First-principles data

## BaAl2SiSe6 (space group P1), +2.4% biaxial strain in the (010) plane, other dimensions held
DFT-PBEsol results
remark: without LO-TO splitting
highest zone-center phonon frequency: 426 cm⁻¹

## RbSnAlF6 (space group No. 1)
DFT-PBEsol results
remark: without LO-TO splitting
highest zone-center phonon frequency: 603 cm⁻¹

## L12 Pt3In (space group No. 221)
PET-MAD-S 1.6 (machine-learned potential) results
remark: without LO-TO splitting
highest zone-center phonon frequency: 178 cm⁻¹

## GaAl2P2N (space group No. 44)
DFT-r2SCAN results
remark: without LO-TO splitting
highest zone-center phonon frequency: 542 cm⁻¹

## LaRh2Zn2B (space group No. 123)
DFT-PBEsol results
remark: without LO-TO splitting
highest zone-center phonon frequency: 576 cm⁻¹

## MgZrIrCo (space group No. 216), -1.5% biaxial strain in the (110) plane
DFT-HSE06 results
remark: without LO-TO splitting
highest zone-center phonon frequency: 334 cm⁻¹

## Pb2HfZrO6 (space group No. 44)
DFT-PBEsol results
remark: without LO-TO splitting
highest zone-center phonon frequency: 796 cm⁻¹

## Ag4Cl3Br (space group I-42m), -1.5% uniaxial strain along [001]
DFT-PBEsol results
remark: without LO-TO splitting
highest zone-center phonon frequency: 201 cm⁻¹